Calculated properties

Compound, Space group, Functional, V/N [Å³/atom]
FePbGeTaO6, F-43m, PBE, 12.2